Ti₄AlC₂Se (space group No. 187) by OFR2 -> calculated electronic band gap 0.00 eV
chalcostibite CuSbS₂ (space group No. 62), at a pressure of 3 GPa by DFT (r2SCAN) -> calculated electronic band gap 0.97 eV; vs expt.: CuSbS2 (Pnma): band gap = 1.5 eV (direct, p-type)
Sc₂SnTeSe₄ (space group No. 1) by DFT (r2SCAN) -> calculated electronic band gap 1.24 eV
KrF₃ (space group No. 14) by DD-RSH-CAM -> calculated electronic band gap 8.24 eV